Calculated properties

NdFe2Si2 (I4/mmm) by DFT (r2SCAN) -> bulk modulus B_0 120 GPa
PdTa2O7 (palladium tantalum oxide) (No. 15) by DFT (r2SCAN) -> bulk modulus B_0 154 GPa